Computed values

Formula; Space group; Case; Functional; Result
TiRuGa; P-62m; -; DFT-r2SCAN; "density 8.253 g/cm³; mean distance to the nearest neighbour 2.536 Å; lattice constant a 6.909 Å; lattice constant c 3.193 Å; mean distance from the Ti site to its 13 nearest neighbours 2.846 Å"
CaAuZn2Pb; I4mm; -; rMS-RPBEl; density of states within about 0.2 eV of the Fermi level 0.434 states/eV per atom
Sc2SSe2; Immm; -1.5% biaxial strain in the (001) plane; PET-OMat-S+D3(BJ) (machine-learned potential); "energy relative to the unstrained cell 5.220 meV/atom; mean in-plane stress, positive in tension -2.549 GPa"
BaMoAsO6; P312; -; PBEsol+U; largest spin moment on one atom 0.894 μB
MgLiCuSnS4; I-4; -; rev-vdW-DF2; volume 21.9 Å³ per atom
TaNb3AsBi3; Pmm2; -2.4% uniaxial strain along [010]; DFT-HSE06; calculated band gap 0.00 eV
Ta2VCo; Immm; -; DFT-PBEsol; volume 14.4 Å³ per atom
ZrNi2Al; P63/mmc; -; SCAN; energy of formation -0.73 eV per atom
NiGa2S4; C2/m; -4.5% uniaxial strain along [010], other dimensions held; PBEsol+DMFT; "largest lasting moment of a d shell in the paramagnet 1.739 μB; largest instantaneous moment of a d shell 1.825 μB"
Ba2Sc2O5; P4/mmm; -; DFT (LDA); volume 15.0 Å³ per atom
Ti5In; P-62m; +1% biaxial strain in the (0001) plane; DFT-PBEsol; "density of states within about 0.2 eV of the Fermi level 0.929 states/eV per atom; energy relative to the unstrained cell 2.357 meV/atom; mean in-plane stress, positive in tension 2.118 GPa"
double perovskite Cs2LiLuCl6; -; -; DFT (LDA); energy of formation -2.35 eV per atom
Rh2AlSi2; P-3m1; on the lattice of Ni2AlSi2; DFT-HSE06; calculated band gap 0.00 eV
IrRhCuGa; F-43m; -; optB86b-vdW; volume 13.3 Å³ per atom
HfNi2B2; I4/mmm; -; SevenNet-l3i5 (machine-learned potential); "shear modulus (Hill average) 99.57 GPa; Young's modulus (Hill average) 257.3 GPa; elastic constant C11 339.4 GPa; elastic constant C12 171.8 GPa; elastic constant C13 142.3 GPa; elastic constant C33 280.3 GPa"
La2NiSb; Amm2; -; OFR2; energy of formation -0.74 eV per atom